Calculated properties

(11-20) TiWC2 surface (R-3m), film 9.1 angstroms in thickness; LDA; specific surface energy: 3.5 J/m^2
(010) WVO4 surface (Cmmm), film 10.1 angstroms in thickness; PET-OMAD-S (machine-learned potential); specific surface energy: 1.1 J/m^2